Computed values

HSE06 hybrid DFT predicts that AuAlS₂ (#84) (remark: doubtful: two programs disagree under PBEsol) has a ⟨dNN⟩ (Au site, 2-fold coordination) of 2.309 Å.